DFT results

BaSc₄OsIrIn (space group No. 63) (spin-paired calculation) was studied in r²SCAN+rVV10, where its E_form equals -0.56 eV/atom.

Within DFT-r2SCAN, Ca₂Ta₂O₇ (space group No. 227) is found to have an incompressibility of 164 GPa.

Within DFT-r2SCAN, Re₇CN₂ (space group No. 187) is found to have a volume per atom of 11.8 Å³/atom.

Within DFT-r2SCAN, CrSe₂ (space group No. 12) is found to have a crystal density of 5.30 g/cm³, a formation energy ΔEcp relative to the most competing phases of 72 meV/atom, an E_coh of 3.47 eV/atom and a DOS at the Fermi level of 0.42 per eV per atom.

Within DFT-r2SCAN, the (110) facet of ZnBeSi₂N₄ (space group No. 82) is found to have a surface energy per unit area of 2.43 J/m2.

Within DFT-HSE06, K₆MnSb₅S₁₂ (space group No. 5) is found to have a computed band gap Eg of 1.02 eV.

Within DFT-r2SCAN, CaZrN₂ (space group No. 166) is found to have a volume per atom of 13.3 Å³/atom.

Within r²SCAN+rVV10, ZnVOF₅ (space group No. 107) is found to have an E_form of -2.77 eV/atom.

The (0001) facet of HoErTaB₆ (space group No. 183) was studied in r²SCAN+rVV10, where its surface energy per unit area equals 3.20 J/m2.

calcite-type GaBO₃ was studied in DFT-HSE06, where its total magnetic moment per atom equals 0.00 μ_B/atom.

Ba₂VN₃ (space group No. 64) was studied in DFT-r2SCAN, where its E_form equals -1.30 eV/atom.

Within DFT-r2SCAN, LuNiSi (space group No. 194) is found to have a crystal density of 8.80 g/cm³, an E_coh of 5.35 eV/atom and a DOS at the Fermi level of 0.619 per eV per atom.

Bi₂Zr₅O₁₃ (space group No. 14) was studied in DFT-PBEsol, where its mean surface energy of the equilibrium morphology equals 0.61 J/m2, its Wulff area fraction of the main facet family equals 63 %, its ECS flatness equals 3.1, its elongation ratio of the Wulff shape equals 1.06, its sphericity of the Wulff shape equals 0.72 and its energy of formation of a 5 nm nanocrystal equals -2.838 eV/atom.

Within DFT-r2SCAN, Y2Ge2SCl (space group P4/nmm) is found to have an incompressibility of 75 GPa.

SrCaSiO4 (space group Pnma) was studied in DD-r²SCANH with spin-orbit coupling, where its computed band gap Eg equals 7.69 eV.

Within DFT-HSE06, Li₃CuO₃ (space group No. 136) is found to have a computed Eg^dir of 2.74 eV.

Within optB86b-vdW, DyICl₂ (space group No. 12) is found to have a volume per atom of 34.0 Å³/atom.

FeSi-type MnSi was studied in DFT-r2SCAN, where its crystal density equals 5.83 g/cm³, its formation energy ΔEcp relative to the most competing phases equals -11 meV/atom, its E_coh equals 4.28 eV/atom and its DOS at the Fermi level equals 0.25 per eV per atom. In the lab, it shows a density of 5.9 g/cm³ (cubic).

The (331) facet of TcFeAl₂ (space group No. 225) was studied in DFT-r2SCAN, where its vacuum work function equals 4.51 eV.

MgBeInAsTe₂ (space group No. 186) was studied in r²SCAN+rVV10, where its total magnetic moment per atom equals 0.00 μ_B/atom.

Within DFT-r2SCAN, the (102̄) facet of Gd₄NiHf₂O₁₂ (space group No. 1) is found to have a H adsorption energy at an anion site of -2.29 eV.

Within r²SCAN+rVV10, the (102) facet of RuO₂ (space group No. 62) is found to have a surface energy per unit area of 1.28 J/m2.

Within r²SCAN+rVV10, LaAcN2 (space group Cm) is found to have a total magnetic moment per atom of 0.00 μ_B/atom.

The (111) facet of VFe₃B₄ (space group No. 25) was studied in DFT-r2SCAN, where its surface energy per unit area equals 2.45 J/m2.

Ba₂Sr₄AlSiO₉F (space group No. 82) was studied in DFT-HSE06, where its computed Eg^dir equals 6.35 eV.

MgFe₂O₄ (space group No. 166) was studied in r²SCAN+U+rVV10, where its computed Eg^dir equals 2.13 eV.

Tl₂UO₄ (space group No. 64) was studied in r²SCAN+rVV10, where its crystal density equals 9.06 g/cm³, its formation energy ΔEcp relative to the most competing phases equals -5 meV/atom and its E_coh equals 5.44 eV/atom.

Within r²SCAN+rVV10, Ba4Hf3O8(O2)2 (space group C2/c) is found to have a mean surface energy of the equilibrium morphology of 0.92 J/m2, a Wulff area fraction of the main facet family of 53 %, an ECS flatness of 2.06, an elongation ratio of the Wulff shape of 1.08, a sphericity of the Wulff shape of 0.79 and an energy of formation of a 5 nm nanocrystal of -3.098 eV/atom.

FeCo4As4 (space group I4/m) was studied in DFT-r2SCAN, where its volume per atom equals 14.8 Å³/atom.

Within r²SCAN+D4, Al2TaS6 (space group P-31m) is found to have an incompressibility of 43 GPa.

Within DFT-r2SCAN, the (112) facet of SmBe₂Si₂ (space group No. 139) is found to have a vacuum work function of 4.07 eV.

SbTe₂F₆ (space group No. 2) was studied in r²SCAN+rVV10, where its crystal density equals 4.90 g/cm³, its formation energy ΔEcp relative to the most competing phases equals 54 meV/atom and its E_coh equals 3.47 eV/atom.